{"compound": "gas-phase reaction MoCp(allyl)(CO)2 + H2 → MoCpH(CO)2 + propene", "method": "PBE0-D3(BJ)", "magnitude of the imaginary vibrational frequency at the first-order saddle point [cm^-1]": 1477, "breaking H-H bond length in the transition state [Å]": 1.001, "transition-state Mo-C bond length (bond being broken) [Å]": 3.580, "forming C-H bond length in the transition state [Å]": 1.496, "forming Mo-H bond length in the transition state [Å]": 1.821}
{"compound": "tetragonal perovskite BaO3Ti", "system": "ruthenium in an interstitial position (Ru_i)", "method": "r²SCAN with HSE06 band edges", "remark": "the perfect host is probably unstable at 0 K; a lower state may be missing; a charge may not be stable", "zero-phonon line for hole capture in charge state +2 [eV]": 1.98, "Franck–Condon relaxation energy on hole trapping by the +2 charge state [eV]": 0.95, "average phonon energy ⟨ħω⟩ for hole trapping at a defect of charge +2 [meV]": 53, "lower bound on the Huang–Rhys factor S for hole capture in charge state +2": 17.9, "crossing-point barrier for nonradiative multiphonon hole capture by the center in charge state +2 [eV]": 0.28, "spectral width of the emission at T = 300 K (h⁺ capture, initial q = +2) [eV]": 0.60}
{"compound": "RuAl(110) (clean surface)", "system": "C atom (in C5CrO5; bonded to O and Cr, and to 2 Ru and Al of the surface; one of 2 alike) of reacted Cr(CO)6 (split into C5CrO5 (on Al and Ru) and CO (on Al and Ru)), θ = 1.00 nm⁻²", "method": "r²SCAN ΔSCF on r²SCAN+rVV10 geometries", "remark": "its lab check passed, but had no case like this; other products may be lower", "C 1s binding energy (referenced to the Fermi level, calibrated to one measured line) [eV]": 284.98}
{"compound": "CoCp(CO)2 adsorbed on amorphous Si3N4 with 4.3 NH2 and 4.3 NH per nm²", "system": "coverage 0.86 per nm², intact", "method": "r²SCAN+rVV10", "remark": "one small patch, and a learned potential made the glass; the surface is metastable, as it has a lower form", "slab deformation energy [eV]": 0.00, "deformation energy of the adsorbate [eV]": 0.01, "E_int between the deformed adsorbate and surface [eV]": -0.74, "nonlocal correlation contribution to the adsorption energy (dispersion) [eV]": -0.45}
{"compound": "amorphous In-Ga-Zn-O (In:Ga:Zn = 5:1:6)", "system": "In atom (neighbours O at 2.09, 2.14, 2.19, 2.22, 2.23 and 2.25 Å; nearest metal Zn at 3.00 Å; 5.55 Å from the defect) at an O vacancy (charge +1; the missing O was bonded to 2 In and 2 Zn; nearest metals Zn at 2.0 Å, In at 2.0 Å, In at 2.1 Å, Zn at 2.2 Å and Zn at 3.1 Å)", "method": "LAK on r²SCAN geometries", "remark": "a learned potential made the glass; it may ionize in a larger cell; this form is never the stable one in HSE06", "s-like net spin within the atom's PAW radius [electrons]": 0.002, "p component of the local spin magnetization in the PAW sphere [electrons]": 0.001, "d component of the site-projected spin magnetisation (PAW sphere) [electrons]": 0.000}
{"compound": "SiMe3(NHSiMe3) adsorbed on dried amorphous SiO2, with strained, exposed Si and 1.4 free OH per nm²", "system": "undissociated, 0.69 molecules/nm²", "method": "r²SCAN+rVV10", "remark": "this method missed its lab check; one small patch, and a learned potential made the glass; the surface is metastable, as it has a lower form", "adsorption energy (negative if bound) [eV]": -1.74}
{"compound": "gas-phase ion-pair formation e⁻ + B(OiPr) → B⁻ + OiPr⁺ (rearranged) + e⁻", "method": "CCSD(T)//ωB97X-D3(BJ)", "remark": "not checked against measurements", "thermochemical threshold at 0 K [eV]": 11.70}
{"compound": "H-terminated Si(001)-(2×1) under +3.0% biaxial strain", "system": "reaction SiCl2(g) + H* → SiHCl2* (insertion in a surface bond) at a surface Si atom, 2.51 nm² simulation cell", "method": "transition-state theory on r²SCAN+rVV10", "remark": "not checked against measurements", "base-10 logarithm of the per-site rate (s⁻¹, per free site) of barrier crossing from the gas at 1 Torr and 400 °C": 1.7, "base-10 logarithm of the per-site rate (s⁻¹, per free site) of barrier crossing from the gas at 1 Torr and 600 °C": 1.7, "base-10 logarithm of the per-site rate (s⁻¹, per free site) of barrier crossing from the gas at 1 Torr and 800 °C": 1.7, "base-10 logarithm of the per-site rate (s⁻¹, per free site) of barrier crossing from the gas at 1 Torr and 1000 °C": 1.8, "log10[k(400 °C)/s⁻¹], starting from the adsorbed state": 7.9, "log10[k(600 °C)/s⁻¹], starting from the adsorbed state": 8.9}
{"compound": "the gas-phase dissociative ionization e⁻ + TiF2(NMe2)2 → TiF(NMe2)2 + F⁺ + 2 e⁻", "method": "PBE0-D3(BJ)//ωB97X-D3(BJ)", "remark": "not checked against measurements", "thermochemical threshold at 0 K [eV]": 23.38}
{"compound": "Br3GaLa3", "space_group": "Pm-3m", "system": "at the r2SCAN equilibrium geometry", "method": "r²SCAN + Boltzmann transport with a constant mean free path", "remark": "this method missed its lab check; without dispersion, so weakly bound layers or chains may lie too far apart", "ordinary low-field Hall coefficient RH at 295 K (negative for electrons) [×10⁻¹⁰ m³/C]": -10.9}
{"compound": "OH-terminated amorphous Ta2O5 (4.7 OH/nm²)", "system": "reaction O-H* + Ta(NMe2)5 → O-Ta(NMe2)4* + HNMe2 (first ligand exchange), 1.27 nm² simulation cell", "method": "r²SCAN+rVV10", "remark": "one patch of a glass that a learned potential made", "interatomic distance of the newly created Ta-O bond in the reaction product [Å]": 2.05}
{"compound": "free-standing fluorite (Fm-3m) CeO2(100) slab with 5 cation layers", "system": "zero adsorbate coverage", "method": "HSE06 on r²SCAN+rVV10 geometries", "remark": "not checked against measurements; the k-mesh can miss a band edge", "average bulk-based EA of the two surfaces [eV]": 4.79}